Calculated properties

MoSi2 (molybdenum silicide) (I4/mmm, tetragonal), Pt incorporated on the Mo sublattice (PtMo)
functional: PBEsol + defect scattering theory
remark: not checked against measurements; only the initial slope, as a whole at.% may add far less; may not be converged with the cell's size
isotropic average of the dilute-limit defect resistivity per at.%: 140 μΩ cm per at.%